Simulation summary

SiH(PH<sub>3</sub>) + H⁺ + 2e⁻ channel in the electron ionization of gas-phase SiH<sub>2</sub>(PH<sub>3</sub>) | r²SCAN-D4//ωB97X-D3(BJ) (remark: not checked against measurements) | thermochemical onset at 0 K 16.65 eV
gas-phase dissociative ionization e⁻ + GeMe3Et → GeMe2Et + CH3⁺ + 2 e⁻ | PBE0-D3(BJ)//ωB97X-D3(BJ) (remark: not checked against measurements) | thermochemical onset at 0 K 13.33 eV
gas-phase dissociative electron attachment e⁻ + Ge(O)Me2 → GeMe2 + O⁻ | B2GP-PLYP-D3(BJ)//ωB97X-D3(BJ) (remark: not checked against measurements; a structure keeps a stray imaginary mode) | thermochemical onset at 0 K 3.46 eV
gas-phase dissociative electron attachment e⁻ + GeH2Ph → GeH2⁻ + Ph | r²SCAN-D4//ωB97X-D3(BJ) (remark: not checked against measurements) | thermochemical onset at 0 K 1.38 eV